Computed values

Q: What does r2SCAN+rVV10 give for Ra4UN4 (C2/m)?
A: The saturation magnetisation μ_0M_s is 0.016 T and the spin polarization at the Fermi level is 23 %.